| Crystal | Case | Theory | Remark | Ionization potential change ΔI compared with the bare slab (bulk valence band top to vacuum level, both faces averaged) [eV] |
|---|---|---|---|---|
| slab model of the orthorhombic Pca21 HfO2 (011) surface (free-standing, 12 cation layers) | polarization along c, per 37 Å² cell: 3 H2O on each side, 1 H⁺ removed from the positive side and added to the negative side | r²SCAN+rVV10 | not checked against measurements; the bare film is only metastable; some molecules are loosely bound and turn easily; sensitive to the arrangement of H | 0.13 |
| slab model of the antipolar orthorhombic Pbca Hf0.5Zr0.5O2 (100) surface (free-standing, 6 cation layers) | hkl relative to a 10.0 Å × 5.2 Å × 5.1 Å cell, alternating Hf and Zr cation planes, each surface covered with 1 HF per 27 Å² cell | HSE06 on r²SCAN+rVV10 geometries | not checked against measurements; the bare film is only metastable; sensitive to the arrangement of H | 0.46 |